First-principles data

Formula	Functional	Remark	Step attachment energy at the ascending step edge, relative to the terrace (negative if bound to the step) [eV]
single Ir adatom at a densely packed step edge of Cu(100)	DFT-PBEsol	the adatom is metastable, as it's lower once it enters or rearranges the surface	-0.665